DFT results

Within r2SCAN, LuO6PaSr2 [P21/c, monoclinic] is found to have a dNN(Pa–O) of 2.18 Å, a dNN(Lu–O) of 2.22 Å and a dNN(Sr–O) of 2.50 Å.
CuMn2O24P6Ti3 [P1, triclinic] was studied in r2SCAN+U, where its effective density of states at the valence band edge at 300 K equals 9.3e+20 cm⁻³, its energy separation to the next valence band of the same spin equals 0.83 eV and its energy spacing ΔE between the α- and β-spin valence-band tops equals 0.65 eV.
Within r2SCAN, IrMg4PdSi2 [P-6m2, hexagonal] is found to have a real part of the dielectric constant at a wavelength of 633 nm of 5.3 and an imaginary part of the dielectric function at 633 nm of 16.
CuGa3Ir4La2 [P-4m2, tetragonal] was studied in r2SCAN, where its CIELAB lightness L* equals 80, its color coordinate a* equals -1, its b* coordinate in CIELAB colour space equals 1 and its CIE 1976 a,b chroma equals 2.
Within r2SCAN, Mg4Zn5 [I4/mmm, tetragonal] is found to have a hyperbolic bandwidth of 0.00 eV and an absorptive part ε2 of the interband dielectric function averaged from 800 to 2500 nm of 65.
Within r2SCAN with spin–orbit coupling, La3NSe3 [P21/c, monoclinic] is found to have a r2SCAN Eg w/ SOC of 1.59 eV.
Gd2Re3Si5 [P4/mnc] was studied in r2SCAN, where its electronic DOS at the Fermi energy equals 0.38 per eV per atom.
CIrZr3 [Cmcm, orthorhombic] was studied in r2SCAN, where its K0 equals 168 GPa.